DFT results

Compound, Symmetry, Theory, Mean atomic volume [Å3/atom]
Mg3ZnO, Pm-3m, r2SCAN-L, 15